Computed values

With r²SCAN+rVV10, we obtain for BaSSe2Ti in P4/mmm, No. 123 an average Bader charge of Ba of 1.51 e, an average Bader charge of Ti of 1.78 e, an average Bader charge of Se of -1.09 e and an average Bader charge of S of -1.11 e.

With r²SCAN, we obtain for HfAuIn in I4/mmm an Im ε_inter at ħω = 0.5 eV of 17, an Im ε_inter at ħω = 0.75 eV of 10, an Im ε_inter at ħω = 1 eV of 13, an Im ε_inter at ħω = 1.25 eV of 17, an Im ε_inter at ħω = 1.5 eV of 23 and an Im ε_inter at ħω = 2 eV of 32.

Calculations on LuNb3O24P6 in R3, No. 146 with r²SCAN shifted to the HSE06 gap yield a long-wavelength index of refraction of 1.77, an optical dielectric constant of 3.12, a 589 nm refractive index of 1.81, a long-wavelength birefringence of 0.013, a Δn(589 nm) of 0.015 and an Abbe number of 25.

With r²SCAN, we obtain for the Ti-Ni-Pt compound TiNiPt2 in I4/mmm, No. 139 an average interband contribution to Im(ε) in the 800–2500 nm range of 33.

Calculations on indium(III) telluride (In2Te3) in P-3m1, No. 164 with r²SCAN+rVV10 yield an unscreened Drude plasma frequency ħω_p of 2.74 eV, a smallest principal value of unscreened ħω_p of 2.54 eV, a position of the lowest plasmon resonance of 14.68 eV, a solar energy absorption of an opaque layer of 62 %, a fraction of daylight transmitted by a 10-nm-thick film of 28 % and an energy width ΔE of the hyperbolic window of 0.00 eV.

With r²SCAN+rVV10 shifted to the HSE06 gap, we obtain for thallium strontium scandium chloride (TlSrScCl6) in P-31c, No. 163 a direct absorption edge (α = 1 μm⁻¹) of 4.74 eV, a computed energy difference ΔE (absorption onset minus band gap) of 0.27 eV, a direct absorption edge (α = 10 μm⁻¹) of 4.94 eV, a direct absorption coefficient at 589 nm of 0.00 per μm and a photovoltaic efficiency limit of a 0.5 μm film from direct optical transitions of 0.0 %.

With r²SCAN, we obtain for ZrPdZn2 in F-43m a per-atom electron population of the occupied Zr(4d) states of 3.6, a centroid of the occupied Zr 4d PDOS (EF = 0) of -2.09 eV, a per-atom electron population of the occupied Pd(4d) states of 9.3, a centroid of the occupied Pd 4d PDOS (EF = 0) of -3.43 eV, a per-atom electron population of the occupied Zn(3d) states of 10 and a centroid of the occupied Zn 3d PDOS (EF = 0) of -7.31 eV.

Calculations on TaCr2B6 in P6/mmm with r²SCAN yield a reflectivity for light of wavelength 450 nm of 48 %, a reflectivity for light of wavelength 550 nm of 48 %, a reflectivity for light of wavelength 633 nm of 57 % and a reflectivity for light of wavelength 650 nm of 60 %.

With r²SCAN, we obtain for the Ba-Mg-Pt-Ag compound BaMgPtAg in R3m, No. 160 a per-atom electron population of the occupied Ba(5p) states of 6.0, a centroid of the occupied Ba 5p PDOS (EF = 0) of -13.84 eV, a per-atom electron population of the occupied Pt(5d) states of 9.5, a centroid of the occupied Pt 5d PDOS (EF = 0) of -2.64 eV, a per-atom electron population of the occupied Ag(4d) states of 9.9 and a centroid of the occupied Ag 4d PDOS (EF = 0) of -5.13 eV.

With r²SCAN, we obtain for the Ti-Ni-Al compound TiNi15Al4 in P4/mmm, No. 123 an E_f of -0.4 eV atom⁻¹.

With HSE, we obtain for CaAg3Fe4O12 in Im-3 a computed Eg of 0.0 eV.

Calculations on alumohydrocalcite (CaAl2(CO3)2(OH)4·4H2O) with r²SCAN+rVV10 yield a hole effective mass along [100] of 3.4 mₑ and an effective mass of holes at 4° to the b-axis of 32 mₑ.

With r²SCAN, we obtain for Zr6GeBi2 in P-62m an E_f of -0.6 eV atom⁻¹.

With r²SCAN+U, we obtain for rubidium hexafluoromanganate(IV) (Rb2MnF6) in P63mc, No. 186 a me* in the ab plane of 9.3 mₑ.

With HSE, we obtain for seleninyl fluoride (SeOF2) in Pca21, No. 29 a computed Eg of 5.5 eV.

With r²SCAN, we obtain for lithium bismuth gallium oxide (Li4BiGaO6) in C2, No. 5 a Ga–O nearest-neighbor distance of 2.00 angstrom, a Li–O nearest-neighbor distance of 2.06 angstrom and a Bi–O nearest-neighbor distance of 2.09 angstrom.